According to HSE03, chalcopyrite-type ZnGeP2(110) (3.9 Å film) has a theoretical electronic band gap of 1.84 eV. Experiment gives bulk ZnGeP2 (chalcopyrite, I-42d) a band gap of 2.2 eV (0 K, direct).
At the PBE level, PbCdTe2(11-20) (#166) (4.5 Å film) shows a theoretical electronic band gap of 1.07 eV.
At the r2SCAN level, a sheet of SnMoS4 (#8) (1 layer) shows a theoretical electronic band gap of 0.00 eV.
According to PBE0@PBE, Li3Zn2SbO6(010) (#12) (13.7 Å film) has a theoretical electronic band gap of 4.80 eV.